Computed values

Cs2VCl5 (P4/mmm, tetragonal), double counting: following, kelvin: 600
functional: PBEsol+DMFT at 600 K, paramagnetic
Eg (DMFT, paramagnetic): 0.8 eV
largest long-lived local moment along one axis in paramagnetic DMFT: 2.0 Bohr magnetons
max. local √⟨m_z²⟩ (DMFT): 2.25 Bohr magnetons

BeCoCl4 (I-4, tetragonal), double counting: following, kelvin: 600
functional: PBEsol+DMFT at 600 K, paramagnetic
Eg (DMFT, paramagnetic): 4.7 eV
largest long-lived local moment along one axis in paramagnetic DMFT: 2.9 Bohr magnetons
max. local √⟨m_z²⟩ (DMFT): 2.90 Bohr magnetons

MnTcO3 (R-3, rhombohedral), double counting: following, kelvin: 600
functional: PBEsol+DMFT at 600 K, paramagnetic
Eg (DMFT, paramagnetic): 1.8 eV
largest long-lived local moment along one axis in paramagnetic DMFT: 4.8 Bohr magnetons
max. local √⟨m_z²⟩ (DMFT): 4.83 Bohr magnetons

Na2NiAlO4 (P-1), double counting: following, kelvin: 600
functional: PBEsol+DMFT at 600 K, paramagnetic
Eg (DMFT, paramagnetic): 0.3 eV
largest long-lived local moment along one axis in paramagnetic DMFT: 1.0 Bohr magnetons

Na2FeS2 (Ibam, orthorhombic), double counting: following, kelvin: 600
functional: PBEsol+DMFT at 600 K, paramagnetic
Eg (DMFT, paramagnetic): 1.5 eV
largest long-lived local moment along one axis in paramagnetic DMFT: 3.7 Bohr magnetons
max. local √⟨m_z²⟩ (DMFT): 3.74 Bohr magnetons

BaCo2O3 (Imm2, orthorhombic), double counting: following, kelvin: 600
functional: PBEsol+DMFT at 600 K, paramagnetic
Eg (DMFT, paramagnetic): 3.2 eV
largest long-lived local moment along one axis in paramagnetic DMFT: 2.9 Bohr magnetons
max. local √⟨m_z²⟩ (DMFT): 2.88 Bohr magnetons

YMnPO (P4/nmm, tetragonal), double counting: following, kelvin: 600
functional: PBEsol+DMFT at 600 K, paramagnetic
Eg (DMFT, paramagnetic): 0.3 eV
largest long-lived local moment along one axis in paramagnetic DMFT: 4.1 Bohr magnetons
max. local √⟨m_z²⟩ (DMFT): 4.24 Bohr magnetons

β-Co2(OH)3Cl, double counting: following, kelvin: 600
functional: PBEsol+DMFT at 600 K, paramagnetic
Eg (DMFT, paramagnetic): 4.2 eV
largest long-lived local moment along one axis in paramagnetic DMFT: 2.9 Bohr magnetons
max. local √⟨m_z²⟩ (DMFT): 2.90 Bohr magnetons

AlCrO3 (R32), double counting: following, kelvin: 600
functional: PBEsol+DMFT at 600 K, paramagnetic
Eg (DMFT, paramagnetic): 3.1 eV
largest long-lived local moment along one axis in paramagnetic DMFT: 2.9 Bohr magnetons
max. local √⟨m_z²⟩ (DMFT): 3.07 Bohr magnetons

Sr4NiTaO8 (Cmmm, orthorhombic), double counting: following, kelvin: 600
functional: PBEsol+DMFT at 600 K, paramagnetic
Eg (DMFT, paramagnetic): 0.3 eV
largest long-lived local moment along one axis in paramagnetic DMFT: 1.0 Bohr magnetons

MnGeO3 (C2/m, monoclinic), double counting: following, kelvin: 600
functional: PBEsol+DMFT at 600 K, paramagnetic
Eg (DMFT, paramagnetic): 2.9 eV
largest long-lived local moment along one axis in paramagnetic DMFT: 4.8 Bohr magnetons
max. local √⟨m_z²⟩ (DMFT): 4.84 Bohr magnetons

Mn5O8 (C2/m), double counting: following, kelvin: 600
functional: PBEsol+DMFT at 600 K, paramagnetic
remark: probably too wide
Eg (DMFT, paramagnetic): 2.6 eV

Ba2FeRuO6 (Fm-3m, cubic), double counting: following, kelvin: 600
functional: PBEsol+DMFT at 600 K, paramagnetic
Eg (DMFT, paramagnetic): 1.1 eV
largest long-lived local moment along one axis in paramagnetic DMFT: 4.6 Bohr magnetons
max. local √⟨m_z²⟩ (DMFT): 4.68 Bohr magnetons

MnSc2O4 (Fd-3m, cubic), double counting: following, kelvin: 600
functional: PBEsol+DMFT at 600 K, paramagnetic
Eg (DMFT, paramagnetic): 3.9 eV
largest long-lived local moment along one axis in paramagnetic DMFT: 4.8 Bohr magnetons
max. local √⟨m_z²⟩ (DMFT): 4.85 Bohr magnetons

Be2MnO3 (Cmc2_1, orthorhombic), double counting: following, kelvin: 600
functional: PBEsol+DMFT at 600 K, paramagnetic
Eg (DMFT, paramagnetic): 5.0 eV
largest long-lived local moment along one axis in paramagnetic DMFT: 4.8 Bohr magnetons
max. local √⟨m_z²⟩ (DMFT): 4.86 Bohr magnetons

Sr2Mn2O5 (Pbam, orthorhombic), double counting: following, kelvin: 600
functional: PBEsol+DMFT at 600 K, paramagnetic
Eg (DMFT, paramagnetic): 1.4 eV
largest long-lived local moment along one axis in paramagnetic DMFT: 3.9 Bohr magnetons
max. local √⟨m_z²⟩ (DMFT): 3.95 Bohr magnetons